- RuNb₂Te₄ (space group C2/m), (110)-oriented surface, film thickness 3.5 Å: r²SCAN surface energy per unit area 0.79 J/m²
- MnAu2Zn (space group Fm-3m), (110) surface, 4.4 Å film: r2SCAN+rVV10 surface energy per unit area 1.25 J/m²
- Cu₂RuY₈ (space group C2/m), (100)-oriented surface, film thickness 8.1 Å: HSE06 (remark: doubtful: it includes the strain energy of another functional's geometry) surface energy per unit area 1.25 J/m²
- Al₄PtCa (space group Cmcm), (110)-oriented surface, film thickness 4.0 Å: r2SCAN+SOC surface energy per unit area 1.31 J/m²
- Ca3CrN3 (space group Cmcm), (001) surface, 5.0 Å film: LDA (remark: doubtful: it includes the strain energy of another functional's geometry) surface energy per unit area 1.13 J/m²
- CaPb4S5 (space group Immm), (010) surface, 8.8 Å film: HSEsol (remark: doubtful: it includes the strain energy of another functional's geometry) surface energy per unit area 0.34 J/m²
- ZnAg₂Mg (space group Fm3̄m), (110)-oriented surface, film thickness 9.0 Å: r2SCAN+SOC (remark: doubtful: it includes the strain energy of another functional's geometry) surface energy per unit area 0.96 J/m²
- Al₄InAs₃Sb₂ (space group Imm2), (010)-oriented surface, film thickness 8.4 Å: r²SCAN surface energy per unit area 0.68 J/m²
- PtIrSi (space group F4̄3m), (110)-oriented surface, film thickness 11.9 Å: r2SCAN+D3(BJ)-ATM (remark: doubtful: it includes the strain energy of another functional's geometry) surface energy per unit area 2.44 J/m²
- Sn₂Ir (space group Fm3̄m), (311)-oriented surface, film thickness 9.6 Å: PET-OMat-S (machine-learned potential) surface energy per unit area 0.97 J/m²
- Ba2FeBiO6 (space group Fm-3m), (110) surface, 5.8 Å film: r²SCAN (remark: not the ground state) surface energy per unit area 0.62 J/m²
- IrSrBN (space group P4/nmm), (100)-oriented surface, film thickness 16.9 Å: HSE12 (remark: doubtful: it includes the strain energy of another functional's geometry) surface energy per unit area 1.55 J/m²
- Hf₂YCa₃As₆ (space group C2/m), (010)-oriented surface, film thickness 17.8 Å: MS0 (remark: doubtful: it includes the strain energy of another functional's geometry) surface energy per unit area 1.07 J/m²
- SrCo2GeN (space group Cmcm), (100) surface, 5.8 Å film: r²SCAN surface energy per unit area 1.56 J/m²
- MoW₂ (space group Cmcm), (001)-oriented surface, film thickness 4.5 Å: LDA (VWN) (remark: doubtful: it includes the strain energy of another functional's geometry) surface energy per unit area 3.34 J/m²
- Cu₅PdY₆ (space group Cmmm), (010)-oriented surface, film thickness 7.3 Å: PET-OMAD-S (machine-learned potential) surface energy per unit area 1.07 J/m²
- CaIrCoSi2 (space group I-4m2), (100) surface, 5.9 Å film: optB88-vdW (remark: doubtful: it includes the strain energy of another functional's geometry) surface energy per unit area 2.00 J/m²
- Ag₄Au₄Pd (space group I4/mmm), (001)-oriented surface, film thickness 6.0 Å: optPBE-vdW (remark: doubtful: it includes the strain energy of another functional's geometry) surface energy per unit area 1.08 J/m²
- Sn₂CuPdLa (space group P2₁/m), (010)-oriented surface, film thickness 11.1 Å: r²SCAN surface energy per unit area 1.05 J/m²
- In₂Nb₅ (space group C2/m), (100)-oriented surface, film thickness 9.9 Å: MACE-MPA-0 (machine-learned potential) surface energy per unit area 1.73 J/m²
- Ni2AuSn2Sb2 (space group R-3m), (0001) surface, 8.8 Å film: MACE-MPA-0 (machine-learned potential) surface energy per unit area 0.42 J/m²
- Ba6Sr2Pd (space group Fm-3m), (111) surface, 14.4 Å film: PBEsol surface energy per unit area 0.30 J/m²
- In₅N₂P₂Sb (space group I4̄m2), (100)-oriented surface, film thickness 5.9 Å: PBEsol surface energy per unit area 0.67 J/m²
- GaCoMo (space group F4̄3m), (110)-oriented surface, film thickness 9.8 Å: r²SCAN surface energy per unit area 2.71 J/m²